Computed values

Task: estimate the rVV10 result for Sn6AsP5 (Cm).
Answer: polycrystalline shear modulus in the Voigt-Reuss-Hill approximation 21.10 GPa, E_VRH 52.50 GPa, highest Γ-point phonon frequency of the simulation cell 291.0 cm-1, alloy formation enthalpy from the C2/m parent compounds SnP and SnAs 1.975 meV per atom and ν_VRH 0.244

Task: estimate the HSE12s result for monoclinic GaSn2CuO4 (C2/m, #12) (+1% uniaxial strain along [001]).
Answer: volume 14.3 Å3/atom

Q: What does PET-OMAD-S (machine-learned potential) give for monoclinic Ti2W2Si3Ge (Pm, #6)?
A: The volume is 14.9 Å3/atom.

Q: What does r2SCAN meta-GGA give for orthorhombic AlInPAs (Pmm2, #25)?
A: The lowest q = 0 optical phonon frequency ν_opt (minus sign if imaginary) is 85.57 cm-1, the lattice thermal conductivity (κ_xx + κ_yy + κ_zz)/3 at room temperature is 30.65 W/(m·K) and the isotropic average of the lattice thermal conductivity tensor at room temperature in the absence of isotopic disorder is 30.75 W/(m·K).

Task: estimate the r2SCAN meta-GGA result for tetragonal Cu3Ag2Ta (P4mm, #99).
Answer: lowest q = 0 optical phonon frequency ν_opt (minus sign if imaginary) 72.67 cm-1

Q: What does revM11 give for WCl6 (R-3) (at 4 GPa)?
A: The calculated VBM–CBM gap is 7.21 eV.

Task: estimate the GGA-PBEsol result for IrPt3 (Pmmm).
Answer: aggregate shear-wave velocity V_S 2.195 km/s and θ_D from elastic constants 299.4 K

Task: estimate the rVV10 result for monoclinic As2Se3 (-3% uniaxial strain along [001], other dimensions held).
Answer: lowest q = 0 optical phonon frequency ν_opt (minus sign if imaginary) 14.53 cm-1

Task: estimate the DFT-LDA result for tetragonal ZnAu2MgBa (I-4m2, #119).
Answer: density of electronic states g(E) within roughly 0.2 eV on either side of the Fermi level 0.412 states/eV per atom

Q: What does HSE06 hybrid DFT give for orthorhombic ScLu3S3O4 (Amm2, #38)?
A: The theoretical density is 7.098 g/cm3, the average nearest-neighbor distance is 2.194 Å, the unit cell dimension a is 8.023 Å, the lattice constant b is 3.644 Å, the lattice constant c is 11.69 Å and the mean bond length at the Lu site for 4-fold coordination is 2.213 Å.

Task: estimate the AM05 result for trigonal In2NAs (P3m1, #156).
Answer: volume 21.4 Å3/atom

Task: estimate the r2SCAN meta-GGA result for WMoPt2 (P4/mmm) (remark: without LO-TO splitting).
Answer: highest phonon wavenumber at q = 0 (without LO–TO splitting) 220 cm-1